Within PBEsol on HSE06 geometries, interstitial H (charge +1; 5.8 Å into the amorphous HfO2 from the interface; nearest its centre are H at 0.0 Å, O at 1.0 Å and O at 1.7 Å) in a stack of all-amorphous HfO₂-on-SiO₂ stack (remark: atoms' shifts narrowly missed their lab check; one small model of the interface) is found to have a change in initial-state Hf 4f binding energy caused by the defect at one atom 2.9 Å from its centre of 0.14 eV, a change in initial-state O 1s binding energy caused by the defect at one atom 3.0 Å from its centre of 0.14 eV, a change in initial-state O 1s binding energy caused by the defect at one atom 3.1 Å from its centre of 0.12 eV, a change in Hf 4f binding energy on introducing the defect (initial-state model, single atom, lower in value of 2 kinds of site 3.3 Å from the defect centre) of 0.11 eV, an initial-state ΔBE(Hf 4f) due to the defect (single atom, higher ΔBE of 2 site types 3.3 Å from defect center) of 0.19 eV and a change in initial-state O 1s binding energy caused by the defect at one atom 3.3 Å from its centre of 0.13 eV.
Within r2SCAN+rVV10, the reaction O-Si(SiCl3)Cl2* + H2O + NH3 → O-Si(SiCl3)Cl(OH)* + NH3·HCl (co-reactant's ligand exchange; following O-H* + Si2Cl6 → O-Si(SiCl3)Cl2* + HCl; the grafted Si is bonded to one O of the surface; SiCl3 = trichlorosilyl) on α-cristobalite SiO2(101) with 4.9 single silanols per nm² (1.63 nm² cell) (remark: so low a frequency is only rough) is found to have a lower bound on the magnitude of the unstable-mode frequency at the transition state of 87 cm^-1.